First-principles data

At the r²SCAN level, Au2NiIn (No. 139) shows an average DOS within approximately ±0.2 eV of the Fermi level of 0.464 states/eV per atom and an avg. Fermi velocity v_F of 8.208 10⁵ m/s.

At the AM05 level, Ca3YPt4 (No. 139) shows an average DOS within approximately ±0.2 eV of the Fermi level of 0.312 states/eV per atom.

According to r²SCAN, TaMo6 (No. 139) has an average DOS within approximately ±0.2 eV of the Fermi level of 0.445 states/eV per atom.

According to PBEsol, CaTl2Bi2 (No. 194) has an average DOS within approximately ±0.2 eV of the Fermi level of 0.281 states/eV per atom.

According to r²SCAN, TaW6Co (No. 123) has an average DOS within approximately ±0.2 eV of the Fermi level of 0.492 states/eV per atom, a spin polarization P close to the Fermi level of 9.90 % and a maximum atom-resolved spin moment of 1.792 Bohr magnetons.

At the SG4 level, V8CrMo (No. 12) shows an average DOS within approximately ±0.2 eV of the Fermi level of 1.411 states/eV per atom.

At the LDA level, Y3Pt2Ag3 (No. 189) shows an average DOS within approximately ±0.2 eV of the Fermi level of 0.669 states/eV per atom.

According to OFR2, InB4Sb5 (No. 44) has an average DOS within approximately ±0.2 eV of the Fermi level of 0.084 states/eV per atom.

According to TM, ScAuAg (No. 107) has an average DOS within approximately ±0.2 eV of the Fermi level of 0.369 states/eV per atom and an avg. Fermi velocity v_F of 5.406 10⁵ m/s.

At the PBEsol level, La2Rh2PdGe3 (Amm2) shows an average DOS within approximately ±0.2 eV of the Fermi level of 0.501 states/eV per atom.

According to HSE06, V2Ta2Mo3 (No. 12) (keeping the V2W2Mo3 lattice) has an average DOS within approximately ±0.2 eV of the Fermi level of 0.554 states/eV per atom.

According to r²SCAN, W2Co (No. 63) has an average DOS within approximately ±0.2 eV of the Fermi level of 0.564 states/eV per atom.